Within DFT (LDA), a two-dimensional crystal of CoCl2 (space group P-3m1, #164) (2L) is found to have a largest spin moment on one atom of 2.403 μB. Within DFT-PBEsol, the neutral Li interstitial in sinoite (Si2N2O) (30 atoms per supercell) is found to have a largest shift of a host atom of 0.262 Å. Within Stillinger-Weber (force field), Cd6Hg2SeSTe6 (space group R3m) is found to have a bulk modulus of 46 GPa. A Ga-for-Si substitution in A15 Mo3Si (space group Pm-3n, #223) (sublattice concentration 1/8) was studied in MACE-MPA-0 (machine-learned potential), where its substitution energy equals 0.55 eV.